{"compound": "monoclinic HfO2", "space_group": "P21/c", "system": "titanium–lithium defect pair (Ti_Hf–Li_i), net spin 1 μB at charge 0 and 2 μB at charge -1", "method": "HISS", "remark": "from an extrapolated curve; such barriers missed their lab check, and real ones can be far lower", "height of the crossing point above the initial-state minimum in the configuration coordinate diagram, electron capture at q = 0 [eV]": 0.00}